Computed values

clean Rh(111) surface, surface Rh atom (bonded to 9 Rh, and to N of the adsorbate; 0.3 Å above the adsorbate-free surface's top heavy atom; one of 3 alike) beside intact adsorbed HfCp(NMe2)3, coverage 1.01 per nm² / r2SCAN+rVV10 / shortest bond length Rh-Rh 2.67 Å / longest bond length Rh-Rh 2.85 Å / bond length Rh-N (to the adsorbate) 2.14 Å